Computed values

| formula | system | theory | remark | result |
|---|---|---|---|---|
| PtSi(010)/TiN(111)/PtSi(010) sandwich with MnP-type PtSi and 7 atomic planes of N-terminated rock-salt TiN | bottom-to-top order, 3:13:3 commensurate interface supercell (surface cells per layer), max. strain 2.8%, layer-to-layer twist of close-packed rows 1°, then 1° | RPBE | the same calculation in r2SCAN missed its lab check; an idealized interface; a lower structure may exist | adhesive work between TiN and the PtSi above it 1.51 J m⁻² |
| bcc Mo(110) / B32 LiAl(110) junction | ordered bottom → top, 4:1 lateral supercell, strained ≤0.3%, close-packed directions in parallel | PBEsol | the same calculation in r2SCAN missed its lab check; an idealized interface | work of adhesion between lower Mo and upper LiAl 3.42 J m⁻² |
| L12 Al3Sc(111) / CsCl-type RhAl(110) junction | stacking from bottom to top, 5:12 coincidence cell, strain ≤ 1.5%, close-packed rows rotated by 19° from one crystal to the next | PBEsol | the same calculation in r2SCAN missed its lab check; an idealized interface | RhAl-on-Al3Sc work of adhesion 2.68 J m⁻² |
| bcc Mo(001) / fcc Rh(001) junction | stacking from bottom to top, 10:13 coincidence cell, strain ≤ 1.4%, close-packed rows rotated by 15° from one crystal to the next | PBEsol | the same calculation in r2SCAN missed its lab check; an idealized interface | adhesion work of Rh atop Mo 4.97 J m⁻² |
| interphase boundary between the (110) faces of bcc molybdenum and CsCl-structure RhAl | ordered bottom → top, 4:2 lateral supercell, strained ≤2.9%, close-packed directions in parallel | r2SCAN | this method missed its lab check; an idealized interface | work of adhesion between lower Mo and upper RhAl 4.52 J m⁻² |
| hcp Ru(0001) / Y-terminated CrB-type YSi(010) junction | stacking from bottom to top, 16:6 coincidence cell, strain ≤ 1.4%, close-packed rows rotated by 23° from one crystal to the next | RPBE | the same calculation in r2SCAN missed its lab check; an idealized interface | work of adhesion between lower Ru and upper YSi 2.06 J m⁻² |
| heterostructure of two (110)-oriented body-centered cubic molybdenum leads separated by 6 atomic planes of (001)-oriented TiN in the rock-salt structure | bottom-to-top order, 7:5:7 commensurate interface supercell (surface cells per layer), max. strain 2.6%, layer-to-layer twist of close-packed rows 9°, then 9° | RPBE | the same calculation in r2SCAN missed its lab check; an idealized interface | work of adhesion between the TiN and the upper Mo 2.05 J m⁻² |
| HCP Ti (0001)/BCC Mo (110) heterostructure | ordered bottom → top, 14:15 lateral supercell, strained ≤0.7%, close-packed directions in parallel | PBEsol | the same calculation in r2SCAN missed its lab check; an idealized interface | adhesion work of Mo atop Ti 5.24 J m⁻² |
| the bcc Mo(110) / D022 Al3Ti(112) junction | listed from the bottom up, matched at 12:3 surface cells, strained by up to 0.8%, close-packed rows parallel | RPBE | the same calculation in r2SCAN missed its lab check; an idealized interface | work of adhesion between lower Mo and upper Al3Ti 3.61 J m⁻² |
| bcc Mo(110) / one sheet of 2H-MoS2 / bcc Mo(110) junction | stacking order bottom→top, 6:5:6 surface-cell matching, strains up to 1.5%, each layer's close-packed direction rotated by 19°, then 19°, relative to the one beneath, sheet aligned by its zigzag rows | r2SCAN+rVV10 | the same calculation in r2SCAN missed its lab check; an idealized interface | work of adhesion (between the 2H-MoS2 and the upper Mo) 1.93 J/m² |
| C11b WSi2(110) / one sheet of graphene / C11b WSi2(110) junction | stacking order bottom→top, 4:13:4 surface-cell matching, strains up to 1.2%, each layer's close-packed direction rotated by 16°, then 16°, relative to the one beneath, sheet aligned by its zigzag rows | vdW-DF-cx | the same calculation in r2SCAN missed its lab check; an idealized interface; a lower structure may exist | work of adhesion (between the graphene and the upper WSi2) 0.51 J/m² |
| hcp Ru(0001) / D513 Pd2Al3(11-20) junction | ordered bottom → top, 12:2 lateral supercell, strained ≤2.4%, close-packed directions in parallel | RPBE | the same calculation in r2SCAN missed its lab check; an idealized interface | work of adhesion between lower Ru and upper Pd2Al3 2.93 J m⁻² |
| fcc Rh(111) / Mo-terminated A15 Mo3Al(001) junction | stacking from bottom to top, 15:4 coincidence cell, strain ≤ 2.1%, close-packed rows rotated by 14° from one crystal to the next | r2SCAN | this method missed its lab check; an idealized interface; it has moments that may be an artifact | work of adhesion between lower Rh and upper Mo3Al 4.88 J m⁻² |
| bcc Mo(110) / CrB-type ZrAl(001) junction | stacking from bottom to top, 14:5 coincidence cell, strain ≤ 2.1%, close-packed rows rotated by 7° from one crystal to the next | PBEsol | the same calculation in r2SCAN missed its lab check; an idealized interface; a lower structure may exist | work of adhesion between lower Mo and upper ZrAl 3.98 J m⁻² |
| the fcc Ir(111) / one sheet of 2H-MoS2 / fcc Ir(111) junction | listed from the bottom up, matched at 4:3:4 surface cells, strained by up to 0.7%, each crystal's close-packed rows turned from the last one's by 30° then 30°, the two leads aligned, taking the sheet's zigzag rows | r2SCAN+rVV10 | the same calculation in r2SCAN missed its lab check; an idealized interface | work of adhesion (between the 2H-MoS2 and the upper Ir) 1.55 J/m² |
| fcc Cu(111) / 4 atomic planes of bcc Ta(110) / hcp Ru(0001) junction | bottom-to-top order, 25:18:22 commensurate interface supercell (surface cells per layer), max. strain 1.4%, layer-to-layer twist of close-packed rows 10°, then 5° | PBEsol | the same calculation in r2SCAN missed its lab check; an idealized interface | work of adhesion (between the lower Cu and the Ta) 3.63 J/m²; adhesion energy of the Ta/upper Ru interface 5.44 J m⁻² |
| coincidence interface of RuAl(110) with Ti-terminated TiN(111) | lattices matched 13:21 by surface cells, in-plane rotation 11.3°, TiN lattice strained to fit by 1.7% and -1.2% | r2SCAN+rVV10 | the same calculation in r2SCAN missed its lab check; an idealized interface | W_ad 5.22 J m⁻² |
| the bcc W(110) / 2 atomic planes of bcc Mo(110) / bcc W(110) junction | listed from the bottom up, strained by up to 0.4%, close-packed rows parallel | RPBE | the same calculation in r2SCAN missed its lab check; an idealized interface | adhesion energy of the Mo/upper W interface 5.77 J m⁻² |
| Ir/TaN/Ir via interface, fcc Ir(111) on both sides, with 4 atomic planes of rock-salt TaN(001) | bottom-up layer order, 15:10:15 surface meshes in the common cell, largest strain 1.5%, in-plane misorientation of close-packed rows 4° between layers 1 and 2 and 4° between layers 2 and 3, twinned electrodes | PBEsol | the same calculation in r2SCAN missed its lab check; an idealized interface | work of adhesion between the TaN and the upper Ir 4.04 J m⁻² |
| Cu(111) under a methylated silica monolayer that faces it with 4 methyl groups per Si8O12 cell | simplified model of a low-permittivity dielectric | r2SCAN+rVV10 | not checked against measurements; an idealized interface | W_ad 0.193 J m⁻² |
| RuAl(110)/TaN(111)/RuAl(110) sandwich with CsCl-type RuAl and 11 atomic planes of Ta-terminated rock-salt TaN | bottom-to-top order, 8:12:8 commensurate interface supercell (surface cells per layer), max. strain 3%, layer-to-layer twist of close-packed rows 7°, then 7° | RPBE | the same calculation in r2SCAN missed its lab check; an idealized interface; a layer is distorted or partly rebuilt | adhesive work between TaN and the RuAl above it 4.47 J m⁻² |
| Si-terminated fluorite CoSi2(111) / 4 atomic planes of bcc Ta(110) / Si-terminated fluorite CoSi2(111) junction | layers given from bottom to top, coincidence supercell of 5:8:5 surface cells, strain ≤ 1%, close-packed directions rotated by 25° then 25° from one crystal to the next, both leads in the same orientation | PBEsol | the same calculation in r2SCAN missed its lab check; an idealized interface | W_ad of the Ta/upper CoSi2 interface 3.91 J m⁻² |
| bcc Mo(110) / 7 atomic planes of N-terminated WC-type TaN(0001) / bcc Mo(110) junction | listed bottom to top, 15:14:15 surface-cell match, strain ≤ 0.9%, close-packed rows parallel | RPBE | the same calculation in r2SCAN missed its lab check; an idealized interface | work of adhesion between the TaN and the upper Mo 4.18 J m⁻² |
| the fcc Rh(111) / D022 Al3Ti(112) junction | listed from the bottom up, matched at 13:3 surface cells, strained by up to 2.2%, each crystal's close-packed rows turned from the last one's by 21° | PBEsol | the same calculation in r2SCAN missed its lab check; an idealized interface | work of adhesion between lower Rh and upper Al3Ti 4.53 J m⁻² |
| W-terminated WC-type WC(0001) / bcc Mo(110) junction | ordered bottom → top, 14:15 lateral supercell, strained ≤1.1%, close-packed directions in parallel | r2SCAN | this method missed its lab check; an idealized interface | work of adhesion of Mo on WC 5.48 J m⁻² |
| coincidence interface of tetragonal MoSi2(110) with TiN(001) | lattices matched 6:12 by surface cells, in-plane rotation 1.7°, TiN lattice strained to fit by 2.7% and -3.8% | PBEsol | the same calculation in r2SCAN missed its lab check; an idealized interface; the partner is strained, as a thick film wouldn't be | W_ad 1.33 J m⁻² |
| fcc Cu(111) / Nb-terminated A15 Nb3Al(001) junction | stacking from bottom to top, 15:3 coincidence cell, strain ≤ 1.7%, close-packed rows rotated by 16° from one crystal to the next | PBEsol | the same calculation in r2SCAN missed its lab check; an idealized interface | work of adhesion between lower Cu and upper Nb3Al 3.55 J m⁻² |
| hcp Ru(0001) / 7 atomic planes of N-terminated WC-type TaN(0001) / hcp Ru(0001) junction | bottom-to-top order, 16:13:16 commensurate interface supercell (surface cells per layer), max. strain 1.4%, layer-to-layer twist of close-packed rows 14°, then 14° | RPBE | the same calculation in r2SCAN missed its lab check; an idealized interface | work of adhesion between the TaN and the upper Ru 2.17 J m⁻² |
| rock-salt TaC(001) / bcc Mo(110) junction | stacking from bottom to top, 5:7 coincidence cell, strain ≤ 0.6%, close-packed rows rotated by 9° from one crystal to the next | PBEsol | the same calculation in r2SCAN missed its lab check; an idealized interface | work of adhesion of Mo on TaC 3.52 J m⁻² |
| junction of (001)-oriented rock-salt ZrN with (111)-oriented face-centered cubic rhodium | stacking from bottom to top, 3:5 coincidence cell, strain ≤ 1.2%, close-packed rows rotated by 14° from one crystal to the next | PBEsol | the same calculation in r2SCAN missed its lab check; an idealized interface | work of adhesion of Rh on ZrN 2.63 J m⁻² |
| bcc W(110) / Si-terminated fluorite CoSi2(111) junction | stacking from bottom to top, 12:7 coincidence cell, strain ≤ 1.4%, close-packed rows rotated by 24° from one crystal to the next | r2SCAN | this method missed its lab check; an idealized interface | work of adhesion between lower W and upper CoSi2 3.89 J m⁻² |
| coincidence interface of Si-terminated CoSi2(111) with two sheets of graphene | coincidence lattice of 3:7 surface meshes, azimuthal rotation 10.9°, graphene strained by 0.1% and 0.1% | rev-vdW-DF2 | the same calculation in r2SCAN missed its lab check; an idealized interface | W_ad 0.34 J m⁻² |